Calculated properties

monoclinic LaLuY2O6 (space group Pm)
functional: SCAN
enthalpy of mixing ΔH_mix from the P2/m end members LaYO3 and LuYO3: 4.025 meV/atom

rhombohedral Fe3Ni2 (space group R-3m), (0001)-oriented surface, 4.0 Å film
functional: DFT-r2SCAN
remark: doubtful: it includes the strain energy of another functional's geometry
specific surface energy: 2.41 J/m2

MnFe2Ni3 (space group P2/m), (001) surface, 12.2 Å film
functional: DFT (LDA)
magnetic moment: 1.55 μB/atom

tetragonal Bi2O2Se (bismuth oxyselenide) (space group I4/mmm), (101)-oriented surface, 7.3 Å film
functional: SevenNet-0 (machine-learned potential)
specific surface energy: 0.35 J/m2

Li2TaNbO6 (space group R3)
functional: DFT-HSE06
remark: doubtful: it includes the strain energy of another functional's geometry
enthalpy of mixing ΔH_mix from the R3c end members LiTaO3 and LiNbO3: 2.157 meV/atom

tetragonal Ni2SeTe (space group P4mm)
functional: DFT (LDA)
bulk modulus: 68 GPa

SnSi4Ge5 (space group Cm), Ga substituting for Si (site 4 of 4), 1 in 12
functional: DFT-PBEsol
substitution energy: 0.00 eV

monoclinic SiGe2N4 (space group P21/m), neutral Ge vacancy defect (site 1 of 2), 28-atom cell
functional: DFT-HSE06
calculated widest band gap in the vicinity of the Fermi level: 1.969 eV
calculated gap between the highest occupied and lowest unoccupied levels: 0.000 eV
maximum local spin moment: 0.787 μB

tetragonal Zr3Ga2 (space group P4/mbm)
functional: DFT-PBEsol
density of states within about 0.2 eV of the Fermi energy: 1.073 states/eV per atom

Nb, (001) film, about 10 Å thick, with Ag for the outermost Nb
functional: DFT (LDA)
calculated band gap: 0.00 eV

orthorhombic In2TeS (space group Pmn21)
functional: DFT-PBEsol
remark: doubtful
conduction-band effective mass: 0.39 mₑ

C (carbon), two-dimensional structure
functional: DFT-HSE06
remark: doubtful
work function φ: 4.30 eV